First-principles data

Within PET-MAD-S 1.6 (machine-learned potential), ordered In₀.₅Ga₀.₅P₀.₇₅Sb₀.₂₅ (space group No. 6) is found to have a lowest optical phonon at the zone centre (negative if imaginary) of 39.08 cm⁻¹. ordered Ga₀.₅Al₀.₅Sb (space group No. 156) ((112̄0) in-plane biaxial strain of +1%) was studied in DFT (PBEsol), where its lowest optical phonon at the zone centre (negative if imaginary) equals 41.90 cm⁻¹. ordered Ga₀.₅Al₀.₅As₀.₅Sb₀.₅ (space group No. 156) was studied in PET-OMAD-S (machine-learned potential), where its lowest optical phonon at the zone centre (negative if imaginary) equals 53.03 cm⁻¹. Within DFT (PBEsol), Zr2N2O (space group I4/mmm) (at 4.5 GPa) is found to have a lowest optical phonon at the zone centre (negative if imaginary) of 136.3 cm⁻¹. Within MACE-MPA-0 (machine-learned potential), MgHfO3 (space group C2/m) is found to have a lowest optical phonon at the zone centre (negative if imaginary) of 68.52 cm⁻¹. Within non-SCC DFTB (tight binding), rock-salt SiC (space group Fm-3m) (+3% biaxial strain in the (001) plane) is found to have a lowest optical phonon at the zone centre (negative if imaginary) of 499.8 cm⁻¹. ordered W₀.₅Mo₀.₅STe (space group No. 156) ((0001) in-plane biaxial strain of +3%) was studied in PBE+D3(BJ), where its lowest optical phonon at the zone centre (negative if imaginary) equals 29.33 cm⁻¹. Within MACE-MPA-0 (machine-learned potential), EuPtAlZn₂ (space group No. 44) is found to have a lowest optical phonon at the zone centre (negative if imaginary) of 69.45 cm⁻¹.